Calculated properties

r²SCAN gives interstitial H (charge +1) in amorphous InGaZnO4 with a low mass density of 5.53 g cm⁻³ (remark: not checked against measurements; a learned potential made the glass; with the core hole its sign may differ; some sites aren't minima in HSE06; some sites include a lasting rearrangement of the glass) a 1σ of ΔEB(O 1s, initial state) over 37 sites, each averaged over O within 4 Å of the defect except hydroxyl O, referenced to those atoms without the defect of 0.09 eV.